Calculated properties

Task: estimate the HSE06 result for Hf2ZrO6 (P2_1/c, #14).
Answer: theoretical least direct gap 5.52 eV

Task: estimate the r2SCAN result for LuHO (F-43m, #216).
Answer: electronic permittivity by r2SCAN 4.60

Task: estimate the r²SCAN+rVV10 result for MgBe12C5N2 (R-3m, #166).
Answer: net magnetic moment 0.0 μB/atom

Task: estimate the r2SCAN result for PdZr4Te8 (P-3m1, #164).
Answer: bulk modulus 41 GPa

Q: What does HSE06 give for Ba2Sr3O(O2)4 (C2/m)?
A: The theoretical least direct gap is 4.17 eV and the theoretical band gap with spin-orbit coupling is 4.16 eV.

Q: What does r²SCAN+D4 give for hexagonal GeSb2Te4?
A: The net magnetic moment is 0.0 μB/atom.

Q: What does HSE06 give for LiSi2N3 (Cmc2_1, #36)?
A: The formation energy is -1.2 eV/atom.

Q: What does r2SCAN give for Ti2Nb2SiB6 (P-6m2, #187)?
A: The theoretical band gap is 0.0 eV.

Q: What does HSE06 give for KZn2RhSe4 (P-3m1, #164)?
A: The theoretical band gap is 2.1 eV.

Q: What does r2SCAN give for Heusler Pd2TiSn(331) (Fm-3m, #225)?
A: The surface energy is 1.4 J/m2.

Task: estimate the r²SCAN+rVV10 result for Na3SbTe3 (P2_13, #198).
Answer: density 4.40 g/cm³, energy above competing phases 9 meV/atom and cohesive energy 2.73 eV/atom

Q: What does r2SCAN give for Ni2Co3Te8(0001) (P-3m1, #164) (slab: large)?
A: The adsorption energy of F by r2SCAN is -0.22 eV.

Q: What does PBEsol give for Sn3Ta7O20 (C2/c, #15)?
A: The volume is 13 Å³/atom.

Task: estimate the r2SCAN result for ScCo2Al (Fm-3m, #225).
Answer: formation energy -0.4 eV/atom

Q: What does r2SCAN give for Heusler LuPd2Sn?
A: The net magnetic moment is 0.0 μB/atom.

Q: What does r²SCAN+U give for the (110) surface of Cu2As2O7 (C2/c)?
A: The ionization energy is 7.6 eV.